First-principles data

Hg3CdTe4 (I-42m), at a pressure of 1 GPa; Stillinger-Weber (force field) (remark: without LO-TO splitting); highest-frequency Γ mode without LO–TO splitting: 191 cm-1